Experiment gives AlAs (sphalerite, F-43m) a Debye temperature of 417 K. wurtzite AlAs in P6_3mc was studied in DFT (PBEsol), where its Debye temperature derived from elastic moduli equals 374.0 K. MgZnSe2 in R-3m (at 1.5 GPa) was studied in HSE06@PBE, where its theoretical minimum direct energy gap equals 1.492 eV. Within DFT-LDA, ordered ZnS0.25Se0.75 in Cm is found to have a crystal density of 5.317 g cm⁻³, an average nearest-neighbour interatomic distance of 2.350 angstrom, an a of 14.40 angstrom, a length of lattice vector b of 3.876 angstrom, a unit cell dimension c of 6.708 angstrom and a conventional-cell β of 117.8 deg. CdMnZnSe3 in Imm2 was studied in DFT (PBEsol) (remark: not the ground state), where its volume per atom equals 24.9 Å^3/atom. Within DFT (PBE), FePt2Ni in P4/mmm is found to have a heat of formation of -0.22 eV/atom. Within DFT (PBEsol), TaSi7C4Ge4 in P3m1 is found to have a D(E) averaged from about 0.4 eV below to about 0.4 eV above E_F of 0.304 states/eV per atom. Within PET-OMat-S (machine-learned potential), MnFe2 in Fmmm is found to have a volume per atom of 11.2 Å^3/atom. Within rVV10, Ni3AgN in P4/mmm (constrained to the Mn3AgN lattice) is found to have a theoretical E_g of 0.00 eV. W3Nb in Cmmm was studied in MACE-MPA-0 (machine-learned potential) (remark: without LO-TO splitting), where its maximum zone-center phonon frequency (no LO-TO splitting) equals 219 cm⁻¹. Within PET-OMat-S (machine-learned potential), ordered CoNiSi0.75Ge0.25 in Pm (under uniaxial strain of -1% in the [010] direction) is found to have a strain energy E_s of 0.672 meV per atom and a uniaxial stress σ (positive in tension) of -2.001 GPa. ordered In0.75Ga0.25Se0.75S0.25 in P3m1 was studied in PET-OMAD-S+D3(BJ) (machine-learned potential), where its Hill shear modulus equals 19.20 GPa, its E_Hill equals 49.03 GPa, its elastic stiffness constant C11 equals 77.35 GPa, its elastic stiffness constant C12 equals 28.84 GPa, its elastic stiffness constant C13 equals 17.62 GPa and its elastic stiffness constant C33 equals 54.44 GPa. In the lab, unstrained Rb3Sb (β, Fm-3m) shows a band gap of 1.0 eV. Na3As-type Rb3Sb (under biaxial strain of -2.4% in the (0001) plane) was studied in PBE0@PBE (remark: doubtful: the step to a band edge, which was taken from another method's bands, may not hold here), where its theoretical minimum direct energy gap equals 1.524 eV. Within GFN1-xTB (tight binding), ordered Si0.5Ge0.5 in Pmma (under biaxial strain of -1% in the (001) plane) is found to have a volume per atom of 22.9 Å^3/atom. Within rigid-ion Morse (force field), Ca3ZnO4 in Imm2 (remark: doubtful: it relaxed to a cell whose proportions differ from the given one's by over 8%) is found to have a volume per atom of 15.3 Å^3/atom. PdNiSi2 in P2_1 (under biaxial strain of +1% in the (010) plane) was studied in DFT (PBEsol), where its D(E) averaged from about 0.2 eV below to about 0.2 eV above E_F equals 0.341 states/eV per atom. AuIn4 in Ccce (+2% biaxial strain in the (010) plane, other dimensions held) was studied in WC, where its theoretical E_g equals 0.00 eV.